First-principles data

With DD-RSH-CAM, we obtain for a Co_i center in GeSi3 (space group P-4m2) (ordered phase of the alloy) (remark: this charge state isn't settled) a nearest-neighbor Co-Si distance (charge state +1) of 2.44 Å.
With DFT-r2SCAN, we obtain for a Co_i center in B20 RuSi (remark: this charge state isn't settled) a nearest-neighbor Co-Si distance (charge state 0) of 2.04 Å.
Calculations on Co on C's site in 3C-SiC (space group F-43m) with DD-RSH-CAM yield a nearest-neighbor Co-Si distance (charge state -1) of 2.16 Å and a Δr(Co) from the lattice site, q = -1 of 0.57 Å.
With DD-RSH-CAM, we obtain for a Co_i center in β-MoSi2 a nearest-neighbor Co-Si distance (charge state -1) of 2.00 Å.